First-principles data

Calculations on TaNbC (space group P-3m1) (-0.75% biaxial strain in the (11-20) plane) with r2SCAN meta-GGA yield a total energy per atom referenced to zero strain of 2.337 meV/atom and a mean in-plane stress σ∥ (positive = tensile) of -3.587 GPa. With DFT (PBEsol), we obtain for a two-dimensional (2D) nanosheet of antimony oxysulfide (+1.2% uniaxial strain in its plane, at right angles to a shortest lattice vector) a total energy per atom referenced to zero strain of 0.429 meV/atom and an in-plane uniaxial stress (+ tensile, − compressive) of 0.302 N/m. Calculations on ZrTi2N3 (space group No. 10) (+2.4% uniaxial strain along [010], other dimensions held) with PET-OMAD-S (machine-learned potential) yield a total energy per atom referenced to zero strain of 7.802 meV/atom and a uniaxial tensile stress (negative in compression) of 9.992 GPa. With MACE-MPA-0 (machine-learned potential), we obtain for TaIrAl2 (space group No. 119) (+2.4% uniaxial strain along [110], other dimensions held) a total energy per atom referenced to zero strain of 8.670 meV/atom and a uniaxial tensile stress (negative in compression) of 7.222 GPa. Calculations on a two-dimensional (2D) nanosheet of indium monosulfide (-0.5% biaxial strain in its plane) with CHGNet 0.3.0 (machine-learned potential) yield a total energy per atom referenced to zero strain of 0.130 meV/atom and an average in-plane stress (tensile positive) of -0.088 N/m. With rigid-ion Morse (force field), we obtain for Mg7ZnO8 (space group P2/m) (+2.4% shear strain between [100] and [010]) a total energy per atom referenced to zero strain of 1.755 meV/atom and a shear stress τ of 2.475 GPa. With SevenNet-l3i5 (machine-learned potential), we obtain for Mn2SSe (space group No. 187) (+2% uniaxial strain along [1-100], other dimensions held) (remark: doubtful: it relaxed to a cell whose proportions differ from the given one's by over 8%) a total energy per atom referenced to zero strain of 2.759 meV/atom and a uniaxial tensile stress (negative in compression) of 2.469 GPa. Calculations on Ga5P3As2 (space group No. 160) (-0.5% uniaxial strain along [0001]) with CHGNet 0.3.0 (machine-learned potential) yield a total energy per atom referenced to zero strain of 0.089 meV/atom and a uniaxial tensile stress (negative in compression) of -0.258 GPa. With DFT (PBE), we obtain for CdHgTe2 (space group No. 160) (+4.5% uniaxial strain along [0001]) a total energy per atom referenced to zero strain of 10.63 meV/atom and a uniaxial tensile stress (negative in compression) of 2.073 GPa. With PET-OMAD-S (machine-learned potential), we obtain for CdHgSe2 (space group P-4m2) (-0.5% biaxial strain in the (001) plane) a total energy per atom referenced to zero strain of 0.176 meV/atom and a mean in-plane stress σ∥ (positive = tensile) of -0.197 GPa. Calculations on cubic cesium lead fluoride (+1.5% biaxial strain in the (001) plane, other dimensions held) with MACE-MPA-0 (machine-learned potential) yield a total energy per atom referenced to zero strain of 3.073 meV/atom and a mean in-plane stress σ∥ (positive = tensile) of 1.336 GPa. Calculations on half-Heusler ScAuSn (space group No. 216) (-1.5% uniaxial strain along [001]) with RPBE yield a total energy per atom referenced to zero strain of 1.437 meV/atom and a uniaxial tensile stress (negative in compression) of -1.264 GPa. With PBE+D3, we obtain for Sn4CuAu3 (space group No. 164) (+2% biaxial strain in the (0001) plane) (remark: doubtful: it includes the strain energy of another functional's geometry) a total energy per atom referenced to zero strain of 19.09 meV/atom. Calculations on zirconium tetrachloride (space group No. 13) (-3.6% biaxial strain in the (001) plane, other dimensions held) with PBE+D3(BJ) yield a total energy per atom referenced to zero strain of 8.135 meV/atom and a mean in-plane stress σ∥ (positive = tensile) of -1.296 GPa. Calculations on AlTaO4 (space group Cmmm) (-1% biaxial strain in the (100) plane) with DFT (PBEsol) yield a total energy per atom referenced to zero strain of 4.032 meV/atom and a mean in-plane stress σ∥ (positive = tensile) of -6.440 GPa. With SevenNet-l3i5 (machine-learned potential), we obtain for a two-dimensional (2D) nanosheet of tungsten diselenide (-0.5% biaxial strain in its plane) a total energy per atom referenced to zero strain of 0.710 meV/atom and an average in-plane stress (tensile positive) of -0.718 N/m. Calculations on Hf2ZrTiN4 (space group No. 8) (+3% biaxial strain in the (010) plane) with DFT (PBEsol) (remark: doubtful) yield a total energy per atom referenced to zero strain of 31.50 meV/atom. Calculations on SnCO4 (space group No. 82) (+2.4% biaxial strain in the (001) plane) with PET-OMAD-S (machine-learned potential) yield a total energy per atom referenced to zero strain of 1.998 meV/atom and a mean in-plane stress σ∥ (positive = tensile) of 1.073 GPa. With rigid-ion Morse (force field), we obtain for ZrO2 (space group P42/nmc) (-1.5% biaxial strain in the (001) plane) (remark: doubtful) a total energy per atom referenced to zero strain of 11.98 meV/atom and a mean in-plane stress σ∥ (positive = tensile) of -11.93 GPa. Calculations on FePtNi6 (space group No. 25) (+1% biaxial strain in the (010) plane) with MACE-MPA-0 (machine-learned potential) yield a total energy per atom referenced to zero strain of 2.454 meV/atom and a mean in-plane stress σ∥ (positive = tensile) of 3.349 GPa. Calculations on WMo3S6Se2 (space group No. 25) (+1.2% shear strain between [100] and [001]) with r2SCAN+D3(BJ) yield a total energy per atom referenced to zero strain of 0.705 meV/atom and a shear stress τ of 1.019 GPa. Calculations on tantala (space group No. 59) (+1.5% biaxial strain in the (001) plane) with DFT (PBEsol) yield a total energy per atom referenced to zero strain of 10.08 meV/atom and a mean in-plane stress σ∥ (positive = tensile) of 7.791 GPa. Calculations on cubic BTO (space group No. 221) (-1.6% biaxial strain in the (001) plane) with DFT (PBEsol) yield a total energy per atom referenced to zero strain of 7.817 meV/atom and a mean in-plane stress σ∥ (positive = tensile) of -6.176 GPa. With r2SCAN meta-GGA, we obtain for TlAg3Se2 (space group No. 12) (-0.8% biaxial strain in the (001) plane) a total energy per atom referenced to zero strain of 0.455 meV/atom and a mean in-plane stress σ∥ (positive = tensile) of -0.371 GPa.